DFT results

Task: estimate the PBEsol on HSE06 geometries result for O-site N in bixbyite In<sub>2</sub>O<sub>3</sub> in Ia-3 (charge +2, spin 1/2, about C1 symmetry, nucleus: In with 5 O at 2.11 to 2.23 Å and 1 N at 2.32 Å, 2.32 Å from the atom with the most spin).
Answer: quadrupole coupling eQVzz/h of ¹¹⁵In 136 MHz and net spin on the atom (in its Voronoi cell) 0.000 electrons